Q: What does transition-state theory on HSE06-D3(BJ)//r2SCAN+rVV10 give for the reaction Zr(NMe2)4 → Zr(NMe2)3* + NMe2* (Zr(NMe2)4 = tetrakis(dimethylamido)zirconium) at a full inhibitor layer of (dimethylamino)trimethylsilane (bound by SiMe3(NMe2) + H* → SiC3H9* + C2H7N; 3.0 per nm²) on hydroxylated m-ZrO2(-111) with 4.5 bridging OH/nm² (A = 1.33 nm², P = 10 Pa) (remark: not checked against measurements; a higher saddle may lie on the way; from a constrained structure, not a true saddle; with estimated vibrations)?
A: The Arrhenius activation energy at 250 °C, relative to the adsorbed state is 3.47 eV, the common logarithm of the forward reaction rate coefficient (per second, from the adsorbed state) at 250 °C is -26.6 and the log10 of the reaction probability at 250 °C is -39.0.

Q: What does r2SCAN+rVV10 give for an m-Hf0.5Zr0.5O2 (111) slab in vacuum (P21/c, 5 cation layers) (hafnium planes alternating with zirconium planes, each surface having 1 oxygen atom(s) per 49 Å² cell replaced with 2 chlorine atoms apiece) (remark: not checked against measurements)?
A: The cation layer 1–2 spacing (surface layer = 1, avg. of both sides) is 2.827 Å and the cation layer 2–3 spacing (surface layer = 1, avg. of both sides) is 2.822 Å.

Task: estimate the r2SCAN+rVV10 result for an initially pristine α-quartz SiO2(0001) siloxane surface in which 7.0 oxygen atoms per nm² have each been exchanged for 2 Cl (periodic surface cell, 1.44 nm² in area) (remark: a rebuilt layer, which a real surface needn't reach).
Answer: broken back-bond count per simulation cell 11

Task: estimate the r²SCAN result for polar orthorhombic (Pca21) Hf0.5Zr0.5O2 with Ge on 6.25% of the cation sites ((111) film at +2% biaxial strain, one quasi-random Hf15Zr15Ge2O64 cell, single domain, axis 1 the long one and 3 along the polarization as counted from fluorite) (remark: not checked against measurements).
Answer: elastic stiffness constant C44 75 GPa, elastic stiffness constant C55 -68 GPa and elastic stiffness constant C66 77 GPa

Q: What does LAK ΔSCF on r2SCAN geometries give for an In atom (neighbours O at 2.10, 2.11, 2.16, 2.38 and 2.40 Å; H at 1.88 Å; nearest metal Zn at 2.82 Å; 1.88 Å from the defect) at interstitial H (charge -1; as H on metal; nearest metals In at 1.9 Å, Ga at 2.0 Å, Ga at 2.1 Å, Ga at 2.8 Å and Zn at 3.4 Å) in amorphous In-Ga-Zn oxide (In:Ga:Zn = 4:2:3) (remark: not checked against measurements; a learned potential made the glass; usually not the lowest form at this charge; without the cell's charged background, about 0.2 eV higher per unit of positive charge)?
A: The In 3d core-level binding energy shift relative to the In average in the defect-free film is -0.09 eV.

Q: What does harmonic transition-state theory on rev-vdW-DF2 give for the reaction Mo((CH3)3CN)2(N(CH3)2)2* + H* → Mo((CH3)3CN)2(N(CH3)2)* + HN(CH3)2* on Mo/N-terminated β-Mo2N(001) (remark: this method missed its lab check on barriers; the program warned about an electronic state; the saddle is only one stage's, and another may be higher; DFT didn't follow the whole path)?
A: The common logarithm of the rate constant of the forward reaction in s⁻¹ per site, at 200 °C and unit coverages is -5.6, the common logarithm of the rate constant of the forward reaction in s⁻¹ per site, at 300 °C and unit coverages is -2.3, the common logarithm of the rate constant of the forward reaction in s⁻¹ per site, at 400 °C and unit coverages is 0.0 and the log10(k_rev/s⁻¹) at 300 °C, per site at unit coverages is -2.5.

Q: What does PBE0-D3(BJ) give for the gas-phase reaction InH2(OiPr) → InH + iPrOH (remark: not checked against measurements)?
A: The ΔH‡ (298 K), one step is 170.0 kJ mol⁻¹ and the activation entropy ΔS‡ at T = 298 K and p = 1 bar for a single step is 3 J/(mol K).

Q: What does r²SCAN give for a freestanding (010) thin film (t = 1.17 nm) of NiSi [Pnma] (7 atomic layers thick, top surface covered by an ordered nitrogen overlayer at 3.5 atoms nm⁻²)?
A: The adsorption height of N relative to the highest film atom is 0.42 Å, the shortest N(ads)–Si interatomic distance is 1.73 Å and the shortest N(ads)–Ni interatomic distance is 2.06 Å.

Task: estimate the transition-state theory on r2SCAN+rVV10 result for tetrakis(dimethylamido)hafnium adsorbed on a full inhibitor layer of benzaldehyde (bound by benzaldehyde → C7H5O* + ½ H2; 2.5 per nm²) on clean Ru(0001) surface (A = 1.57 nm², P = 10 Pa) (remark: not checked against measurements; with estimated vibrations).
Answer: log10 θ_eq of the intact molecule at 250 °C, neglecting reactions -7.1

Q: What does PBE0-D3(BJ) give for gaseous Nb(iBu)F4?
A: The Nb-C bond distance, center to ligand is 2.129 Å, the shortest Nb-F distance, centre to ligand is 1.845 Å, the r_max(Nb–F), central atom to ligand is 1.872 Å, the intrinsic atomic orbital partial charge on the central niobium is 2.02 e and the atoms-in-molecules (AIM) charge of the central Nb atom is 2.86 e.

Task: estimate the CCSD(T)//PBE0-D3(BJ) result for the gas-phase reaction Nb((CH3)3CN)(N(CH3)2)3 → Nb((CH3)3CN)(CH3NCH2)(N(CH3)2) + HN(CH3)2 (remark: not checked against measurements).
Answer: Δ_rH(298 K) 229.4 kJ mol⁻¹

Q: What does ωB97M-V//ωB97X-D3(BJ) give for the gas-phase dissociation TiH2F2 → TiHF2 + H (remark: not checked against measurements)?
A: The energy required to break the bond at T = 0 K is 2.33 eV.

Q: What does ωB97M-V//r2SCAN+rVV10 give for AlMe2Cl adsorbed on bare β-Si3N4(0001) (undissociated, 0.67 molecules/nm²) (remark: not checked against measurements; counts from the monomer, though the vapour can be largely dimers; the surface is metastable, as it has a lower form; at best metastable, as a reacted form is lower in r2SCAN+rVV10)?
A: The adsorption energy E_ads (negative = exothermic) is -4.22 eV.

Q: What does optB88-vdW//rev-vdW-DF2 give for dissociation of adsorbed MoCl3 into MoCl2* and Cl* on Si-terminated t-MoSi2(112) (tetragonal) (remark: the same calculation in rev-vdW-DF2 missed its lab check)?
A: The transition-state energy relative to the adsorbed reactant is 0.21 eV.

Q: What does r2SCAN-D4//ωB97X-D3(BJ) give for gaseous MoO(NMe2) (name: (dimethylamido)oxomolybdenum) (remark: the doublet is spin-contaminated, so the true gap may differ much)?
A: The electronic energy of the S = 1/2 state relative to the S = 3/2 state is 0.49 eV.

Task: estimate the ωB97M-V//ωB97X-D3(BJ) result for gaseous Ir(Me-amd)(cod) (name: (1,5-cyclooctadiene)(N,N'-dimethylacetamidinato)iridium) (remark: not checked against measurements).
Answer: vertical IE 6.62 eV and adiabatic ionization energy (AIE) 6.38 eV